DFT results

Q: What does r²SCAN on r²SCAN+rVV10 geometries give for a free-standing (100) slab of tetragonal (P42/nmc) ZrO2 with 8 cation layers (indexed with a = 3.6 Å, b = 3.6 Å, c = 5.2 Å, coverage of 3 NH3 per 37 Å² on each surface) (remark: not checked against measurements; some molecules are loosely bound and turn easily; sensitive to the arrangement of H)?
A: The abs(E_vac(top face) − E_vac(bottom face)) is 0.02 eV.

Task: estimate the ωB97X-D3(BJ) result for the reactant complex of the gas-phase reaction CH3CH2OH + Si(NH2)(OSiH3)3 → NH3 + Si(OSiH3)3(OCH2CH3) (singlet; second reactant: a molecular model of an amino group on oxide; surface modeled: silicon oxynitride).
Answer: r_H–O (bond cleaved in the reaction) 0.97 Å, H-O MBO (bond broken on reaction) 0.92, r_Si–N (bond cleaved in the reaction) 1.73 Å, Si-N MBO (bond broken on reaction) 1.21, r_H–N (bond formed during the reaction) 2.02 Å and MBO of the H–N bond that forms in the reaction 0.05

Task: estimate the RPBE on r²SCAN+rVV10 geometries result for one Ni atom on free-standing single-layer 1H-MoS2 with 2 S vacancies at nearest separation across the two faces, at +2% (tensile) biaxial strain (remark: not checked against measurements; the top is a crossing of two electronic states).
Answer: through-plane migration barrier across the sheet from the landing site 1.57 eV

Q: What does ωB97X-D3(BJ) give for gaseous Rh(cod) (name: (1,5-cyclooctadiene)rhodium)?
A: The zero-point energy is 4.968 eV.

Task: estimate the rev-vdW-DF2 result for the decomposition of chemisorbed or physisorbed HfCl3 to surface-bound HfCl2 and Cl on Hf/N-terminated HfN(100) (remark: this method missed its lab check; the program warned about an electronic state).
Answer: activation barrier relative to the adsorbed reactant 0.38 eV

Task: estimate the harmonic transition-state theory on optB88-vdW//rev-vdW-DF2 result for the surface reaction CH2NH2_ads → CH2_ads + NH2_ads at the Al-terminated (001) surface of θ-CuAl2 (remark: the same calculation in rev-vdW-DF2 missed its lab check on barriers).
Answer: 200 °C forward rate constant, log10(k/s⁻¹) 1.6, 300 °C forward rate constant, log10(k/s⁻¹) 3.8, 400 °C forward rate constant, log10(k/s⁻¹) 5.3 and log₁₀(k_−1/s⁻¹), reverse step, per site with θ = 1 for each reacting adsorbate, T = 300 °C -8.7

Q: What does r²SCAN on r²SCAN+rVV10 geometries give for an N atom (bonded to N and O, and to Ru of the surface) of intact adsorbed N2O on pristine ruthenium (0001) substrate (adsorbed at an areal density of 0.99/nm²) (remark: at best metastable, as a reacted form is lower)?
A: The ground-state q_Bader(N) is 0.05 e, the net Bader charge of the core-ionized nitrogen atom, core-hole charge included is -0.26 e and the adsorbate Bader electron gain in the core-hole state (overstates charge transfer) is 0.94.

Task: estimate the DFT-r2SCAN result for the C2/m CuAl(010) / 4 atomic planes of hcp Ru(0001) / C2/m CuAl(010) junction (lowest layer named first, shared in-plane supercell holding 1:11:1 surface cells, peak strain 3.5%, angle between close-packed rows across the lower interface 5°, across the upper 5°) (remark: an idealized interface).
Answer: interlayer spacing (between the Ru and the upper CuAl) 2.14 Å, minimum Ru-Al distance between the Ru layer and the top CuAl layer 2.50 Å and minimum Ru-Cu distance between the Ru layer and the top CuAl layer 2.62 Å

Q: What does DD-PBE0 on r²SCAN geometries give for an Al atom dissolved interstitially in amorphous In2O3 (defect charge +3, E_F at mid-gap, mean over cells (lowest-energy site in each)) (remark: not checked against measurements; a learned potential made the glass)?
A: The solution energy relative to an isolated Al atom is -11.60 eV.

Task: estimate the HSE06 on r²SCAN geometries result for a Zn atom (bonded to 4 O; 2.45 Å from the defect) at interstitial H (charge +1; as a hydroxyl; nearest metals Zn at 2.4 Å, Zn at 2.5 Å, In at 2.8 Å, Ga at 3.0 Å and In at 3.1 Å) in non-crystalline In–Ga–Zn oxide with [In]:[Ga]:[Zn] = 2:1:2 (remark: such values missed their lab check; a learned potential made the glass).
Answer: C_Q (e²qQ/h) of ⁶⁷Zn 16.4 MHz

Task: estimate the HSE06-D3(BJ)//r²SCAN+rVV10 result for the reaction BH3(g) → BH2* + H* (dissociative adsorption) at the two atoms of one dimer (bare Si and bare Si) on otherwise bromine-covered silicon (001)-(2×1) surface (cell cross-section 2.36 nm² parallel to the surface) (remark: r2SCAN+rVV10 missed its lab check on barriers; a higher saddle may lie on the way; the saddle covers only a later part of the step).
Answer: energy barrier measured from the start of the path 0.04 eV, TS energy vs. separated reactants -2.23 eV and energy barrier of the reverse step 0.04 eV

Task: estimate the harmonic transition-state theory on RPBE//rev-vdW-DF2 result for CH3CCH* → CH2CCH* + H* on the Si-terminated TaSi2(10-12) surface.
Answer: 200 °C forward rate constant, log10(k/s⁻¹) 4.1, 300 °C forward rate constant, log10(k/s⁻¹) 5.5, 400 °C forward rate constant, log10(k/s⁻¹) 6.6 and common logarithm of the reaction probability per molecule striking the surface from the gas at 300 °C 0.0